Q: What does r2SCAN+SOC give for the (001) surface of TaRh (P2/m) (4.5 Å film)?
A: The calculated bandgap energy is 0.00 eV.
Experiment gives bulk TaRh (phase not stated) a band gap of 0 eV (a metal, no gap).

Task: estimate the r2SCAN+SOC result for the (010) face of Cu₂SnS₃ (No. 43) (5.7 Å thick film).
Answer: calculated direct band gap 0.529 eV

Q: What does SevenNet-l3i5 (machine-learned potential) give for RbK₄F₅ (No. 12)?
A: The B0 is 28 GPa.

Task: estimate the HSE06 result for a two-dimensional structure of ScGeTe₃ (No. 11) (2 layers thick).
Answer: calculated bandgap energy 0.00 eV

Task: estimate the HSE06 result for a neutral Sn vacancy defect in Ca₆Sn₂O (No. 225) (relative to the pure elements, supercell of 36 atoms) (remark: doubtful: it includes the strain energy of another functional's geometry).
Answer: formation energy E_f 4.27 eV

Task: estimate the r2SCAN result for a (10-10) film of Sr2LaAg6 (about 14 Å thick ({11-20} on the underlying hexagonal axes), with Cu for the outermost Ag) (remark: doubtful).
Answer: average DOS within approximately ±0.2 eV of the Fermi level 0.482 states/eV per atom

Q: What does PBEsol give for MgCdSSe (No. 123)?
A: The lowest zone-centre optic mode frequency (negative when imaginary) is 62.22 cm^-1.

Task: estimate the HISS result for Ti3Ge (I4/mmm).
Answer: average DOS within approximately ±0.4 eV of the Fermi level 0.597 states/eV per atom

Task: estimate the r2SCAN result for Mn incorporated on the Ni sublattice in ScNi₄Ga (No. 216) (1 out of 16).
Answer: ΔE_sub 0.16 eV

Q: What does LDA give for Si₃GeC₂ (No. 36)?
A: The average electron effective mass is 0.30 m₀.

Q: What does HSE06 give for the (010) face of GaAlSSe₂ (No. 9) (17.2 Å thick film)?
A: The conduction band minimum below the vacuum level is 3.54 eV.

Q: What does PBEsol give for a neutral Pd-on-Zn antisite defect in ScPdAuZn (No. 216) (relative to the pure elements, supercell of 32 atoms)?
A: The formation energy E_f is -0.08 eV.

Q: What does PBEsol give for NaCd₂InS₄ (No. 121)?
A: The ΔEf is -0.75 eV per atom.

Q: What does r2SCAN give for NaHf₂ZrO₆ (No. 8)?
A: The average DOS within approximately ±0.4 eV of the Fermi level is 0.263 states/eV per atom.

Q: What does PBEsol give for the (0001) face of MgNiO₃ (No. 148) (9.0 Å thick film)?
A: The calculated direct band gap is 1.268 eV.

Q: What does LDA give for Cu incorporated on the Co sublattice in A15 V₃Co (1 out of 8) (remark: doubtful: it includes the strain energy of another functional's geometry)?
A: The ΔE_sub is 1.16 eV.